DFT results

r2SCAN meta-GGA run on Na2HgGeSe4 [I-4] finished: volume = 28.9 Å³ per atom
r2SCAN meta-GGA run on orthorhombic BaTiF5 [Imma, no. 74] finished: formation energy = -3.82 eV per atom
r2SCAN+U run on tetragonal BiCrO3 [I-42d, no. 122] finished: density = 8.13 g/cm³, energy above competing phases = 184 meV/atom, states at Fermi level = 0.47 per eV per atom [measured: BiCrO3 (perovskite, C2/c): density 8.715 g/cm³ (from unit-cell volume)]
HSE06 hybrid DFT run on rhombohedral LaZn3P3 [R3m, no. 160] finished: calculated least direct gap = 1.54 eV